Calculated properties

crystal  case  theory  remark  result
gaseous FeCl2(CO)3  name: tricarbonyldichloroiron  binary-encounter-Bethe (BEB) theory on G0W0 levels//ωB97X-D3(BJ)  not checked against measurements; a ground state's spin is unsure  electron-impact ionisation rate coefficient for Maxwellian electrons at kT = 2 eV 4e-16 m³/s; electron-impact ionisation rate coefficient for Maxwellian electrons at kT = 3 eV 3.3e-15 m³/s; electron-impact ionisation rate coefficient for Maxwellian electrons at kT = 5 eV 2.2e-14 m³/s; electron-impact ionisation rate coefficient for Maxwellian electrons at kT = 10 eV 1.2e-13 m³/s
gaseous RhCp(CO)(SMe2)  name: carbonyl(cyclopentadienyl)(dimethyl sulfide)rhodium  binary-encounter-Bethe (BEB) theory on G0W0 levels//ωB97X-D3(BJ)  not checked against measurements  electron-impact ionisation rate coefficient for Maxwellian electrons at kT = 2 eV 2.3e-15 m³/s; electron-impact ionisation rate coefficient for Maxwellian electrons at kT = 3 eV 1.2e-14 m³/s; electron-impact ionisation rate coefficient for Maxwellian electrons at kT = 5 eV 6e-14 m³/s; electron-impact ionisation rate coefficient for Maxwellian electrons at kT = 10 eV 2.6e-13 m³/s
gaseous AsEt2  name: diethylarsenic  binary-encounter-Bethe (BEB) theory on G0W0 levels//ωB97X-D3(BJ)  not checked against measurements  electron-impact ionisation rate coefficient for Maxwellian electrons at kT = 2 eV 7.3e-16 m³/s; electron-impact ionisation rate coefficient for Maxwellian electrons at kT = 3 eV 4.8e-15 m³/s; electron-impact ionisation rate coefficient for Maxwellian electrons at kT = 5 eV 2.7e-14 m³/s; electron-impact ionisation rate coefficient for Maxwellian electrons at kT = 10 eV 1.3e-13 m³/s
gaseous HfCp(NMe2)  name: (cyclopentadienyl)(dimethylamido)hafnium  binary-encounter-Bethe (BEB) theory on G0W0 levels//ωB97X-D3(BJ)  not checked against measurements; spin-contaminated  electron-impact ionisation rate coefficient for Maxwellian electrons at kT = 2 eV 3.5e-15 m³/s; electron-impact ionisation rate coefficient for Maxwellian electrons at kT = 3 eV 1.5e-14 m³/s; electron-impact ionisation rate coefficient for Maxwellian electrons at kT = 5 eV 6.3e-14 m³/s; electron-impact ionisation rate coefficient for Maxwellian electrons at kT = 10 eV 2.4e-13 m³/s
gaseous SnH3(hmds)  name: (bis(trimethylsilyl)amido)trihydridotin  binary-encounter-Bethe (BEB) theory on G0W0 levels//ωB97X-D3(BJ)  not checked against measurements  electron-impact ionisation rate coefficient for Maxwellian electrons at kT = 2 eV 8e-16 m³/s; electron-impact ionisation rate coefficient for Maxwellian electrons at kT = 3 eV 6.9e-15 m³/s; electron-impact ionisation rate coefficient for Maxwellian electrons at kT = 5 eV 4.7e-14 m³/s; electron-impact ionisation rate coefficient for Maxwellian electrons at kT = 10 eV 2.4e-13 m³/s
gaseous SnMe2(SiH3)  name: dimethyl(silyl)tin  binary-encounter-Bethe (BEB) theory on G0W0 levels//ωB97X-D3(BJ)  not checked against measurements  electron-impact ionisation rate coefficient for Maxwellian electrons at kT = 2 eV 9.1e-16 m³/s; electron-impact ionisation rate coefficient for Maxwellian electrons at kT = 3 eV 5.7e-15 m³/s; electron-impact ionisation rate coefficient for Maxwellian electrons at kT = 5 eV 3e-14 m³/s; electron-impact ionisation rate coefficient for Maxwellian electrons at kT = 10 eV 1.4e-13 m³/s
gaseous Si(CF3)4  name: tetrakis(trifluoromethyl)silane  binary-encounter-Bethe (BEB) theory on G0W0 levels//ωB97X-D3(BJ)  not checked against measurements  electron-impact ionisation rate coefficient for Maxwellian electrons at kT = 2 eV 4.5e-17 m³/s; electron-impact ionisation rate coefficient for Maxwellian electrons at kT = 3 eV 7.6e-16 m³/s; electron-impact ionisation rate coefficient for Maxwellian electrons at kT = 5 eV 9.3e-15 m³/s; electron-impact ionisation rate coefficient for Maxwellian electrons at kT = 10 eV 8.1e-14 m³/s
gaseous MnCp(CO)(NCMe)  name: (acetonitrile)(carbonyl)(cyclopentadienyl)manganese  binary-encounter-Bethe (BEB) theory on G0W0 levels//ωB97X-D3(BJ)  not checked against measurements; a ground state's spin is unsure  electron-impact ionisation rate coefficient for Maxwellian electrons at kT = 2 eV 2.2e-15 m³/s; electron-impact ionisation rate coefficient for Maxwellian electrons at kT = 3 eV 1e-14 m³/s; electron-impact ionisation rate coefficient for Maxwellian electrons at kT = 5 eV 4.7e-14 m³/s; electron-impact ionisation rate coefficient for Maxwellian electrons at kT = 10 eV 2.1e-13 m³/s
gaseous WF5(NH2)  name: amidopentafluorotungsten  binary-encounter-Bethe (BEB) theory on G0W0 levels//ωB97X-D3(BJ)  not checked against measurements  electron-impact ionisation rate coefficient for Maxwellian electrons at kT = 2 eV 5.3e-17 m³/s; electron-impact ionisation rate coefficient for Maxwellian electrons at kT = 3 eV 7.4e-16 m³/s; electron-impact ionisation rate coefficient for Maxwellian electrons at kT = 5 eV 7.5e-15 m³/s; electron-impact ionisation rate coefficient for Maxwellian electrons at kT = 10 eV 5.6e-14 m³/s
gaseous ZrCl(NH2)3  name: triamidochlorozirconium  binary-encounter-Bethe (BEB) theory on G0W0 levels//ωB97X-D3(BJ)  not checked against measurements  electron-impact ionisation rate coefficient for Maxwellian electrons at kT = 2 eV 5.4e-16 m³/s; electron-impact ionisation rate coefficient for Maxwellian electrons at kT = 3 eV 4.2e-15 m³/s; electron-impact ionisation rate coefficient for Maxwellian electrons at kT = 5 eV 2.6e-14 m³/s; electron-impact ionisation rate coefficient for Maxwellian electrons at kT = 10 eV 1.3e-13 m³/s
gaseous Ti(NEtMe)3  name: tris(ethylmethylamido)titanium  binary-encounter-Bethe (BEB) theory on G0W0 levels//ωB97X-D3(BJ)  not checked against measurements  electron-impact ionisation rate coefficient for Maxwellian electrons at kT = 2 eV 1.9e-15 m³/s; electron-impact ionisation rate coefficient for Maxwellian electrons at kT = 3 eV 1.1e-14 m³/s; electron-impact ionisation rate coefficient for Maxwellian electrons at kT = 5 eV 6.2e-14 m³/s; electron-impact ionisation rate coefficient for Maxwellian electrons at kT = 10 eV 2.9e-13 m³/s
gaseous FeH(CO)3  name: tricarbonylhydridoiron  binary-encounter-Bethe (BEB) theory on Hartree-Fock orbitals with an ωB97M-V threshold  not checked against measurements  electron-impact ionisation rate coefficient for Maxwellian electrons at kT = 2 eV 2.8e-16 m³/s; electron-impact ionisation rate coefficient for Maxwellian electrons at kT = 3 eV 1.8e-15 m³/s; electron-impact ionisation rate coefficient for Maxwellian electrons at kT = 5 eV 1.1e-14 m³/s
gaseous CrO2(OH)2  name: dihydroxodioxochromium  binary-encounter-Bethe (BEB) theory on G0W0 levels//ωB97X-D3(BJ)  not checked against measurements  electron-impact ionisation rate coefficient for Maxwellian electrons at kT = 2 eV 8.7e-17 m³/s; electron-impact ionisation rate coefficient for Maxwellian electrons at kT = 3 eV 1e-15 m³/s; electron-impact ionisation rate coefficient for Maxwellian electrons at kT = 5 eV 8.7e-15 m³/s; electron-impact ionisation rate coefficient for Maxwellian electrons at kT = 10 eV 5.5e-14 m³/s
gaseous CoCp(py)  name: (cyclopentadienyl)(pyridine)cobalt  binary-encounter-Bethe (BEB) theory on G0W0 levels//ωB97X-D3(BJ)  not checked against measurements  electron-impact ionisation rate coefficient for Maxwellian electrons at kT = 2 eV 2.7e-15 m³/s; electron-impact ionisation rate coefficient for Maxwellian electrons at kT = 3 eV 1.3e-14 m³/s; electron-impact ionisation rate coefficient for Maxwellian electrons at kT = 5 eV 5.7e-14 m³/s; electron-impact ionisation rate coefficient for Maxwellian electrons at kT = 10 eV 2.4e-13 m³/s
gaseous Mg(OH)(Me-amd)  name: (N,N'-dimethylacetamidinato)(hydroxo)magnesium  binary-encounter-Bethe (BEB) theory on Hartree-Fock orbitals with an ωB97M-V threshold  not checked against measurements  electron-impact ionisation rate coefficient for Maxwellian electrons at kT = 2 eV 5.9e-16 m³/s; electron-impact ionisation rate coefficient for Maxwellian electrons at kT = 3 eV 3.9e-15 m³/s; electron-impact ionisation rate coefficient for Maxwellian electrons at kT = 5 eV 2.3e-14 m³/s; electron-impact ionisation rate coefficient for Maxwellian electrons at kT = 10 eV 1.2e-13 m³/s
gaseous In(tBu)2  name: bis(tert-butyl)indium  binary-encounter-Bethe (BEB) theory on G0W0 levels//ωB97X-D3(BJ)  not checked against measurements  electron-impact ionisation rate coefficient for Maxwellian electrons at kT = 2 eV 1.6e-15 m³/s; electron-impact ionisation rate coefficient for Maxwellian electrons at kT = 3 eV 9e-15 m³/s; electron-impact ionisation rate coefficient for Maxwellian electrons at kT = 5 eV 4.7e-14 m³/s; electron-impact ionisation rate coefficient for Maxwellian electrons at kT = 10 eV 2.2e-13 m³/s